Computed values

compound & symmetry & system & method & Drude plasma energy ħω_p [eV] \\
\hline
Sn3Sb2Te3 & Pm-3m & - & r²SCAN, from the optical spectrum & 4.22 \\
PdPb2 & Fm-3m & wavelength: 633, thickness: 10 & PBE, from the optical spectrum & 6.99 \\
AgTeSe & P-3m1 & wavelength: 633, thickness: 10 & PBEsol, from the optical spectrum & 5.56 \\
orthorhombic zirconium selenide (Zr2Se3) & Immm, orthorhombic & - & r²SCAN+D4, from the optical spectrum & 4.46 \\
trigonal lithium scandium copper phosphide (LiSc2Cu3P4) & P3m1, trigonal & - & r²SCAN+rVV10, from the optical spectrum & 4.02 \\
rhombohedral thallium barium lead oxide (TlBa2PbO6) & R-3, rhombohedral & - & r²SCAN, from the optical spectrum & 2.63 \\
trigonal intermetallic MgPd2Al2 & P-3m1, trigonal & - & r²SCAN, from the optical spectrum & 6.72 \\
hexagonal lutetium cobalt boride (LuCo3B2) & P6/mmm, hexagonal & - & r²SCAN, from the optical spectrum & 3.51 \\
orthorhombic lutetium gallium hydride (LuGaH) & Cmcm, orthorhombic & - & r²SCAN+rVV10, from the optical spectrum & 5.25 \\
Ca2Al5Si & P4/mmm & wavelength: 532, thickness: 10 & PBEsol, from the optical spectrum & 6.21 \\
MgCuGe & P4/nmm & - & r²SCAN, from the optical spectrum & 5.99 \\
rhombohedral indium niobium sulfide (In2NbS2) & R3m, rhombohedral & - & r²SCAN+rVV10, from the optical spectrum & 4.96 \\
tetragonal lutetium cobalt silicide (LuCo2Si2) & I4/mmm, tetragonal & wavelength: 633, thickness: 10 & PBEsol, from the optical spectrum & 4.04 \\
hexagonal sodium beryllium arsenide (Na3Be4As4) & P-6m2, hexagonal & wavelength: 1550, thickness: 10 & PBE, from the optical spectrum & 2.64 \\
Ni2SbTe2 & P63/mmc & - & r²SCAN+rVV10, from the optical spectrum & 3.65 \\
tetragonal intermetallic LiRhSn4 & I4/mcm, tetragonal & - & r²SCAN, from the optical spectrum & 3.40 \\
cubic intermetallic TlBi & Pm-3m, cubic & - & r²SCAN, from the optical spectrum & 8.36 \\
tetragonal intermetallic MgPt & P4/mmm, tetragonal & wavelength: 633, thickness: 10 & r²SCAN, from the optical spectrum & 7.27 \\
orthorhombic intermetallic AgInSn & Fmmm, orthorhombic & - & r²SCAN, from the optical spectrum & 7.27 \\
rhombohedral Cl2OSc2 & R-3m, rhombohedral & - & r²SCAN+rVV10, from the optical spectrum & 0.85 \\
CaLuNi2Ge4 & Amm2 & - & r²SCAN, from the optical spectrum & 4.85 \\
rhombohedral CHf2N3Zr2 & R-3m, rhombohedral & wavelength: 800, thickness: 10 & PBEsol, from the optical spectrum & 7.33 \\
cubic intermetallic Nb4Tc3Pd & Im-3m, cubic & - & r²SCAN+rVV10, from the optical spectrum & 5.29 \\
hexagonal dihafnium sulfide (Hf2S) & P6_3/mmc, hexagonal & - & r²SCAN, from the optical spectrum & 3.63 \\